Calculated properties

Crystal, Case, Method, Shortest bond length from V to the ligand's carbonyl O [Å], Longest bond length from V to the ligand's carbonyl O [Å], Vanadium–oxo bond distance [angstrom], Shortest V–OH2 bond length [angstrom], Longest V–OH2 bond length [angstrom]
aqueous [VO(C5H7O2)(H2O)3]⁺, "distorted octahedral, doublet, ligand bound by 2 carbonyl O; ligand, in any protonation state: acetylacetonate", B3LYP-D4/C-PCM with no outer waters, 1.949, 1.956, 1.589, 2.090, 2.311